{"formula": "LuAg3O6", "sg": "No. 152", "case": "(0001) facet, slab: large", "xc": "the study of adsorption in HSE06+D4 (starting from r²SCAN's structures)", "HSE06-D4 adsorption energy of OH [eV]": 1.87}
{"formula": "Rb3YF6", "sg": "Ia-3", "case": "(111) surface", "xc": "r²SCAN+rVV10", "E_vac − E_VBM [eV]": 7.29}
{"formula": "CaHg10TcTe4S8", "sg": "No. 1", "xc": "HSE06", "calculated energy gap [eV]": 0.49}
{"formula": "FePt3Ga4", "sg": "No. 146", "xc": "r²SCAN", "K_0 [GPa]": 158}
{"formula": "Pt2CuSi", "sg": "No. 62", "case": "(011) facet, slab: large", "xc": "r²SCAN", "E_ads of H2O (r2SCAN) [eV]": -0.45, "E_ads of NH3 (r2SCAN) [eV]": -0.86, "ΔE_ad(H2O) − ΔE_ad(NH3) from DFT with r²SCAN [eV]": 0.41}
{"formula": "TlZnB5O10", "sg": "No. 72", "case": "(100) facet", "xc": "r²SCAN", "E_vac − E_VBM [eV]": 6.85}
{"formula": "CrOCl", "sg": "Pmmn", "xc": "r²SCAN+U+rVV10", "atomic volume [Å³ per atom]": 15.8}
{"formula": "Li2CaSiS4", "sg": "No. 121", "xc": "r²SCAN+rVV10", "modulus of rigidity (G) [GPa]": 26, "Young's modulus [GPa]": 67}
{"formula": "InAlSiTe4", "sg": "No. 23", "xc": "r²SCAN+rVV10", "K_0 [GPa]": 20}
{"formula": "BaPtIn2", "sg": "No. 63", "xc": "r²SCAN", "K_0 [GPa]": 51}
{"formula": "LiAg2Mg4In2AlS10", "sg": "No. 5", "xc": "r²SCAN", "magnetic moment [μB per atom]": 0.00}
{"formula": "Fe16Ag2Ga5Te4", "sg": "No. 123", "xc": "r²SCAN", "modulus of rigidity (G) [GPa]": 40, "Young's modulus [GPa]": 104}
{"formula": "Zr7Co4ZnAs8", "sg": "No. 156", "case": "(0001) facet, no spin", "xc": "r²SCAN", "specific surface energy [J m⁻²]": 0.45}
{"formula": "sodium digermanate (Na2Ge2O5)", "sg": "No. 14", "xc": "r²SCAN", "self-trapped hole (STH) binding energy [eV]": 1.05, "hole polaron level depth (ε_pol − E_VBM) [eV]": 2.34}
{"formula": "Ti2Os4AlSb", "sg": "No. 123", "case": "(201) facet", "xc": "r²SCAN", "work function Φ [eV]": 4.43}
{"formula": "lithium gallate (LiGaO2)", "sg": "No. 164", "xc": "r²SCAN+rVV10", "magnetic moment [μB per atom]": 0.00}
{"formula": "Rh2Bi", "sg": "No. 194", "xc": "r²SCAN+rVV10", "formation energy [eV atom⁻¹]": 0.04}
{"formula": "RuP4O11", "sg": "No. 2", "xc": "r²SCAN+rVV10", "formation energy [eV atom⁻¹]": -1.97}
{"formula": "Hf5W3O19", "sg": "No. 2", "xc": "r²SCAN", "formation energy [eV atom⁻¹]": -3.10}
{"formula": "kagome-staircase manganese orthovanadate", "xc": "r²SCAN+U", "modulus of rigidity (G) [GPa]": 50, "Young's modulus [GPa]": 132}
{"formula": "BaLa2Ga5", "sg": "No. 166", "xc": "r²SCAN+rVV10", "formation energy [eV atom⁻¹]": -0.73}
{"formula": "Zr2CuZn2Al", "sg": "No. 12", "xc": "PBEsol", "atomic volume [Å³ per atom]": 16.0}
{"formula": "B3ON2F", "sg": "Pnma", "xc": "HSE06", "calculated energy gap [eV]": 6.35}
{"formula": "CsTa2Se4", "sg": "No. 25", "xc": "r²SCAN", "density ρ [g cm⁻³]": 6.91, "energy relative to competing phases [meV per atom]": -6, "energy of cohesion [eV atom⁻¹]": 4.96, "D(E_F) [per eV per atom]": 0.36}